DFT results

| Compound | Space group | System | Functional | Remark | Result |
|---|---|---|---|---|---|
| Mg2GeO4 | P4122, tetragonal | - | r2SCANh | - | total magnetic moment per atom 0.0 μ_B/atom |
| Sr3AlHO4 | I4/mcm, tetragonal | - | r2SCAN+rVV10 | - | formation energy from the elements -2.8 eV/atom |
| Bi2In4S9 | P21/m | - | r2SCAN+rVV10 | - | formation energy from the elements -0.7 eV/atom |
| Rb2CuAlAs2 (rubidium copper aluminum arsenide) | Ibam, orthorhombic | (010) slab | HSE06, as a correction to r2SCAN+rVV10 | - | ionization energy (HSE06) 1.24 eV; E_vac − E_CBM (HSE06, most stable face) -0.09 eV |
| LaZr4SbN2 | Cmcm, orthorhombic | - | r²SCAN | - | computed bandgap 0.0 eV |
| Zr4W3Re5 | R-3m | (11-26) surface | GGA-PBEsol | - | work function Φ 4.2 eV |
| Ag10Tc(PO4)4F | I-4, tetragonal | - | r²SCAN | - | mass per unit volume 5.92 g/cm³; energy above the convex hull of competing phases 98 meV atom⁻¹; cohesive energy 4.26 eV/atom |
| TiTa4N3 (titanium tantalum nitride) | R-3m, rhombohedral | (01-15) slab | r²SCAN | - | work function Φ 3.9 eV |
| Fe6Al7 intermetallic | R-3m, rhombohedral | (10-11) slab | r²SCAN | - | specific surface energy 1.9 J m⁻² |
| vulcanite CuTe | - | (001) slab | r2SCAN+rVV10 | - | specific surface energy 0.2 J m⁻² |
| Ti4TcO10 (titanium technetium oxide) | I41/a, tetragonal | - | r²SCAN | - | cell volume per atom 12 Å^3/atom |
| V2W intermetallic | Fmmm, orthorhombic | - | r²SCAN | - | cell volume per atom 14 Å^3/atom |
| (C16H17ONSe)(C16H17O2N) | P1, triclinic | - | r2SCAN+D4 | - | computed bandgap 2.6 eV |
| Co9Ni2Si26 | P-3m1 | - | r²SCAN | - | cell volume per atom 13 Å^3/atom |
| Tl2Sn2O7 (thallium tin oxide) | Fd-3m, cubic | - | HSEsol | - | computed bandgap 0.8 eV |
| Ni3Sn-type UPt3 | - | - | GGA-PBEsol | the magnetic order is undecided | total magnetic moment per atom 0.3 μ_B/atom |